DFT results

crystal & space group & case & functional & remark & diffusion barrier at -1.5% volume change under isotropic (hydrostatic) strain [eV] & diffusion barrier at +1.5% volume change under isotropic (hydrostatic) strain [eV] & migration energy at -2% biaxial strain in the (001) plane [eV] & lowest migration barrier over all orientations with uniaxial stress along [100] giving -1% strain [eV] & lowest migration barrier over all orientations with uniaxial stress along [100] giving +1% strain [eV] \\
\hline
wurtzite ZnO & P63mc & S migration by the interstitial mechanism, path: the lowest for long-range travel within one plane, charge +2 & DFT-r2SCAN & a rival form or path lies close; not checked against measurements & 0.789 & 0.942 & 0.720 & 0.876 & 0.896 \\